hexagonal VSi2 (vanadium silicide) (P6_222), antisite disorder, degree of long-range order 0.76 on a scale from 0 (random) to 1 (ordered), ferromagnetic initial guess by PBEsol -> approximate V share of the projected DOS at the Fermi level 89 %, approximate Si share of the projected DOS at the Fermi level 11 %
NiAl (Pm-3m), randomly placed Nb atoms on Al sites, 6.1 per 100 lattice sites, or 12% of the Al sites, begun with parallel moments by PBEsol -> approximate Ni share of the projected DOS at the Fermi level 76 %, approximate Al share of the projected DOS at the Fermi level 5 %, approximate Nb share of the projected DOS at the Fermi level 19 %
cubic Ir (Fm-3m), randomly placed Ta atoms on Ir sites, defect-to-lattice-site ratio 12.0:100 by r²SCAN on PBEsol geometries -> approximate Ir share of the projected DOS at the Fermi level 93 %, approximate Ta share of the projected DOS at the Fermi level 7 %
tetragonal Cu-Al compound CuAl2 (I4/mcm), randomly placed Cl atoms on Al sites, 18% of Al sites, equivalent to 11.9 per 100 total lattice sites by r²SCAN on PBEsol geometries (remark: the lattice partly rebuilt itself on relaxing; a cell changed shape, which a film might not allow) -> approximate Cu share of the projected DOS at the Fermi level 55 %, approximate Al share of the projected DOS at the Fermi level 37 %, approximate Cl share of the projected DOS at the Fermi level 8 %